Calculated properties

A neutral O vacancy (3-fold site) in monoclinic ordered H2Cd0.5Zn0.5O2 (No. 10) (30-atom cell, from the pure elements) was studied in r2SCAN+D3(BJ), where its defect formation energy equals 3.41 eV.
Within HSE03, tetragonal Th2O2SeS (No. 99) (remark: doubtful: it includes the strain energy of another functional's geometry) is found to have an alloy formation enthalpy from the P4/nmm parent compounds ThOSe and ThOS of 10.92 meV per atom.